a-InGaZnO4 (low density, 4.75 g/cc), O atom (bonded to 3 In and 1 Ga at 1.88 to 2.64 Å), defect-free, quenched sample 6 | r2SCAN (remark: such values missed their lab check; a learned potential made the glass) | ¹⁷O quadrupolar coupling constant C_Q: 1.33 MHz | EFG tensor asymmetry: 0.66
amorphous In-Zn mixed oxide with a molar In-to-Zn ratio of 1:1, O atom (bonded to 2 In and 2 Zn at 1.91 to 2.28 Å), defect-free, quenched sample 2 | r²SCAN with semicore states (remark: such values missed their lab check; a learned potential made the glass) | ¹⁷O quadrupolar coupling constant C_Q: -2.57 MHz
amorphous In-Ga-Zn oxide (In:Ga:Zn = 3:1:2), O atom (bonded to 1 In and 2 Ga at 1.86 to 2.08 Å), defect-free, quenched sample 6 | HSE06 on r²SCAN geometries (remark: such values missed their lab check; a learned potential made the glass) | ¹⁷O quadrupolar coupling constant C_Q: 3.63 MHz
amorphous Ga-Zn mixed oxide with a molar Ga-to-Zn ratio of 2:1, O atom (bonded to 3 Ga at 1.86 to 1.90 Å), defect-free, quenched sample 1 | r2SCAN (remark: such values missed their lab check; a learned potential made the glass) | ¹⁷O quadrupolar coupling constant C_Q: 4.94 MHz | EFG tensor asymmetry: 0.80
a-In–Ga–Zn–O with cation ratio In:Ga:Zn = 5:1:6, O atom (bonded to 1 In and 3 Zn; 2.65 Å from the defect) at an O vacancy (charge +2; the missing O was bonded to 1 In and 3 Zn; nearest metals Zn at 1.8 Å, Zn at 2.4 Å, Zn at 2.5 Å, Zn at 2.9 Å and In at 3.2 Å) | r2SCAN (remark: such values missed their lab check; a learned potential made the glass) | ¹⁷O quadrupolar coupling constant C_Q: 0.51 MHz | EFG tensor asymmetry: 0.78
amorphous Ga-Zn mixed oxide with a molar Ga-to-Zn ratio of 1:1, O atom (bonded to 4 Zn at 1.92 to 2.04 Å), defect-free, quenched sample 2 | r2SCAN (remark: such values missed their lab check; a learned potential made the glass) | ¹⁷O quadrupolar coupling constant C_Q: 3.07 MHz | EFG tensor asymmetry: 0.18
amorphous In-Ga-Zn oxide (In:Ga:Zn = 4:2:3), O atom (bonded to 1 In, 1 Ga and 2 Zn; 2.83 Å from the defect) at an O vacancy (charge +2; the missing O was bonded to 4 In; nearest metals In at 2.3 Å, In at 2.3 Å, In at 2.6 Å, In at 2.6 Å and In at 3.3 Å) | HSE06 on r²SCAN geometries (remark: such values missed their lab check; a learned potential made the glass) | ¹⁷O quadrupolar coupling constant C_Q: -3.46 MHz
a-In–Ga–Zn–O with cation ratio In:Ga:Zn = 5:1:3, O atom (bonded to 2 In, 1 Ga and 1 Zn; 3.46 Å from the defect) at interstitial H (charge -1; as a hydroxyl; nearest metals Zn at 2.4 Å, Zn at 2.5 Å, In at 2.5 Å, In at 2.9 Å and In at 3.3 Å) | r2SCAN (remark: such values missed their lab check; a learned potential made the glass; it may ionize in a larger cell; metals trap two of the electrons, and in HSE06 such forms are almost never as stable as charge +1; includes a lasting rearrangement of the glass) | ¹⁷O quadrupolar coupling constant C_Q: 2.38 MHz | EFG tensor asymmetry: 0.56
a-In–Ga–Zn–O with cation ratio In:Ga:Zn = 3:1:1, O atom (bonded to 2 In and 2 Ga; 3.72 Å from the defect) at an O vacancy holding two H (charge +2; as one H on metal and a hydroxyl; the missing O was bonded to 3 In; nearest metals In at 1.8 Å, In at 2.5 Å, In at 2.7 Å, Zn at 3.3 Å and In at 3.5 Å) | r2SCAN (remark: such values missed their lab check; a learned potential made the glass) | ¹⁷O quadrupolar coupling constant C_Q: -2.48 MHz | EFG tensor asymmetry: 0.62
amorphous In-Zn mixed oxide with a molar In-to-Zn ratio of 5:1, O atom (bonded to 3 In and 1 Zn; to 4 In and 1 Zn without the defect; 3.24 Å from the defect) at an O vacancy holding one H (charge +1; as H on metal; the missing O was bonded to 4 In; nearest metals In at 2.0 Å, In at 2.2 Å, In at 2.8 Å, In at 3.0 Å and In at 3.6 Å) | HSE06 on r²SCAN geometries (remark: such values missed their lab check; a learned potential made the glass) | ¹⁷O quadrupolar coupling constant C_Q: 1.31 MHz
amorphous In-Ga mixed oxide with a molar In-to-Ga ratio of 3:1, O atom (bonded to 4 In; 3.16 Å from the defect) at an O vacancy holding one H (charge +1; as H on metal; the missing O was bonded to 2 In and 1 Ga; nearest metals Ga at 1.8 Å, In at 2.6 Å, In at 2.6 Å, Ga at 2.9 Å and In at 3.6 Å) | HSE06 on r²SCAN geometries (remark: such values missed their lab check; a learned potential made the glass) | ¹⁷O quadrupolar coupling constant C_Q: -4.13 MHz
amorphous In-Ga-Zn oxide (In:Ga:Zn = 1:3:2), O atom (bonded to 2 Ga and 1 Zn; 3.45 Å from the defect) at an O vacancy (charge +2; the missing O was bonded to 3 Ga; nearest metals Ga at 2.3 Å, Ga at 2.6 Å, Ga at 2.8 Å, Ga at 2.8 Å and Zn at 2.9 Å) | r2SCAN (remark: such values missed their lab check; a learned potential made the glass) | ¹⁷O quadrupolar coupling constant C_Q: 4.56 MHz | EFG tensor asymmetry: 0.61
a-In–Ga–Zn–O with cation ratio In:Ga:Zn = 4:1:1, O atom (bonded to 2 In and 1 Ga; 1.80 Å from the defect) at interstitial H (charge +1; as a hydroxyl; nearest metals Zn at 2.5 Å, In at 2.6 Å, Ga at 2.6 Å, In at 2.7 Å and In at 3.0 Å) | LAK on r²SCAN geometries (remark: such values missed their lab check; a learned potential made the glass) | ¹⁷O quadrupolar coupling constant C_Q: -2.65 MHz